Computed values

compound & space group & functional & bulk modulus [GPa] \\
\hline
lanthanum silver oxysulfide & P4/nmm, tetragonal & r²SCAN+rVV10 & 84 \\
Ti3H & R-3m & DFT-r2SCAN & 121 \\
FeNi₁₅Cu₄ & P4/n, tetragonal & DFT-r2SCAN & 203 \\
YMgO & Cmce, orthorhombic & DFT-r2SCAN & 59 \\
CoMn₃Mo₂N₆ & R3m, rhombohedral & DFT-r2SCAN & 247 \\
Hf₁₆Ni₃₁CdAl₁₆ & I4̄3m, cubic & DFT-r2SCAN & 170 \\
Ta5Ni21Pt5Te10 & I-4 & DFT-r2SCAN & 61 \\
Cs₂Rb₂NaSnWO₃F₉ & R3m, rhombohedral & DFT-r2SCAN & 27 \\
NaZr3Se6 & P-31m & DFT-r2SCAN & 27 \\
Fe6SiSb3 & P63/m & DFT-r2SCAN & 73 \\
Cu₂ReCl₆ & R3̄, rhombohedral & r²SCAN+rVV10 & 28 \\
Cs₂HgCd₂Te₄ & Ibam, orthorhombic & r²SCAN+rVV10 & 20 \\
Sm₃Au₃Sb₄ & I4̄3d, cubic & r²SCAN+rVV10 & 89 \\
Cs₂Al₄Sb₃Te₂I & P4̄m2, tetragonal & r²SCAN+rVV10 & 33 \\
Ca₃LaFe₈As₈ & C2/m, monoclinic & DFT-r2SCAN & 68 \\
CdZnSn2O6 & R3 & DFT-r2SCAN & 186 \\